crystal  space group  method  ΔHf [eV per atom]
C6H4BClF3NO2  C2/c  SevenNet-0+D3(BJ) (machine-learned potential)  -0.8